Computed values

short-circuited Pt(111)/wurtzite AlN(0001)/Pt(111) capacitor, 12 cation planes thick, fcc Pt strained to fit the film, abrupt single-domain model / r2SCAN+rVV10 (remark: not checked against measurements; an electrode reconstructed) / out-of-plane polarisation at the film centre normalised to the bulk value: 100 %
HCHO adsorbed on the Al-terminated Al₃Ta(110) surface / detailed balance with unit sticking on RPBE//rev-vdW-DF2 (remark: the same calculation in rev-vdW-DF2 missed its lab check on binding energies) / log10 of the desorption rate constant in s⁻¹ at 200 °C: 9.1 / log10 of the desorption rate constant in s⁻¹ at 300 °C: 10.5 / log10 of the desorption rate constant in s⁻¹ at 400 °C: 11.5